DFT results

- acac adsorbed on Ni(111), acac: acetylacetonate: rev-vdW-DF2 net Bader charge of the adsorbate -0.93 e, adsorption-induced work function change at a coverage of one adsorbate per 0.85 nm² -1.04 eV, highest unscaled harmonic adsorbate frequency ω_max 3040 1/cm
- the reaction TiF4* → TiF3* + F* on Al-terminated Al3Ti(110): harmonic transition-state theory on rev-vdW-DF2 (remark: this method missed its lab check on barriers) log10(k1/s⁻¹), forward step, T = 200 °C 2.7, log10(k1/s⁻¹), forward step, T = 300 °C 4.6, log10(k1/s⁻¹), forward step, T = 400 °C 5.9, log10(k_rev/s⁻¹) at 300 °C, per site at unit coverages 11.3, log10 of the reaction probability per incident gas molecule at 300 °C 0.0
- (10-14) facet of CoCl2, reaction Co* + 2 Cl* + THF(g) → Co vacancy + CoCl2(THF)(g) at a top Co atom (originally bonded to 5 Cl), surface unit cell of 1.49 nm²: HSE06-D3(BJ)//r2SCAN+rVV10 (remark: not checked against measurements) overall energy of reaction per atom etched 2.03 eV
- OH-covered Cu2O(100) (5.6 bridging OH per nm²), a model for native Cu oxide, reaction O-H* + HfCl4 → O-HfCl3* + HCl at a full inhibitor layer of acetylacetone (enol) (bound by Hacac + OH* → C5H7O2* + H2O; 2.8 per nm²), 1.43 nm² supercell, gas pressure 10 Pa: transition-state theory on rev-vdW-DF2//r2SCAN+rVV10 (remark: not checked against measurements; with estimated vibrations) Arrhenius activation energy at 250 °C, relative to the adsorbed state 1.07 eV, common logarithm of the forward reaction rate coefficient (per second, from the adsorbed state) at 250 °C 1.7, log10 kr (reverse reaction, kr in s⁻¹) at 250 °C 11.2, decadic logarithm of the reaction probability per incident molecule at 250 °C -13.1